DFT results

We ran r²SCAN on a (11-20)-oriented surface of InAlPSb in R3m (10.5 Å thick film) and found that its calculated band-gap energy is 0.79 eV.

We ran HSE on a (110)-oriented surface of YSc2InN4 in Imma (4.6 Å thick film) and found that its calculated band-gap energy is 2.09 eV.